First-principles data

gaseous AlCl2(PH3), name: dichloro(phosphine)aluminium by binary-encounter-Bethe (BEB) theory on G0W0 levels//ωB97X-D3(BJ) (remark: not checked against measurements) => total electron-impact ionization cross section at 8 eV 0.0690 Å², total electron-impact ionization cross section at 10 eV 0.477 Å², total electron-impact ionization cross section at 12 eV 1.11 Å², total electron-impact ionization cross section at 15 eV 3.34 Å², total electron-impact ionization cross section at 20 eV 7.25 Å², total electron-impact ionization cross section at 30 eV 12.1 Å²
gaseous Ir(hfac), name: (hexafluoroacetylacetonato)iridium by binary-encounter-Bethe (BEB) theory on G0W0 levels//ωB97X-D3(BJ) (remark: not checked against measurements) => total electron-impact ionization cross section at 8 eV 0.0285 Å², total electron-impact ionization cross section at 10 eV 0.998 Å², total electron-impact ionization cross section at 12 eV 2.25 Å², total electron-impact ionization cross section at 15 eV 4.12 Å², total electron-impact ionization cross section at 20 eV 8.09 Å², total electron-impact ionization cross section at 30 eV 15.4 Å²
gaseous Co(CO)2(NO)(NCMe), name: (acetonitrile)dicarbonyl(nitrosyl)cobalt by binary-encounter-Bethe (BEB) theory on Hartree-Fock orbitals with an ωB97M-V threshold (remark: not checked against measurements; its ionization threshold is unsure; spin-contaminated) => total electron-impact ionization cross section at 8 eV 0.197 Å², total electron-impact ionization cross section at 10 eV 0.621 Å², total electron-impact ionization cross section at 12 eV 1.05 Å², total electron-impact ionization cross section at 15 eV 1.80 Å², total electron-impact ionization cross section at 20 eV 3.94 Å²
gaseous Mo(C6H6)2, name: bis(benzene)molybdenum by binary-encounter-Bethe (BEB) theory on Hartree-Fock orbitals with an ωB97M-V threshold (remark: not checked against measurements) => total electron-impact ionization cross section at 8 eV 2.28 Å², total electron-impact ionization cross section at 10 eV 4.26 Å², total electron-impact ionization cross section at 12 eV 6.67 Å², total electron-impact ionization cross section at 15 eV 10.4 Å²